a-InGaZnO (In:Ga:Zn = 1:4:1), O atom (neighbours Ga at 1.94 Å (which has 4 O), Ga at 1.95 Å (4 O), Ga at 2.06 Å (5 O), Zn at 2.31 Å (5 O)), defect-free quenched configuration #1, spectral broadening 1 eV, measured ZnO peak used as the energy calibration standard; r2SCAN with half a core hole (remark: not checked against measurements; a learned potential made the glass); O K-edge peak absorption cross section (single peak) 1.45 Mb